Simulation summary

Calculations on diffusion of the Si vacancy along the coincidence interface of tetragonal MoSi2(110) with N-terminated wurtzite AlN(000-1) (near-coincidence 4:9 cell, rotated through 0.1°, AlN layer under -2.8% and -3.1% in-plane strain) with PBEsol (remark: the same calculation in r2SCAN missed its lab check; an idealized interface) yield an E_seg relative to the same defect in bulk MoSi2 (negative = bound) of -1.18 eV.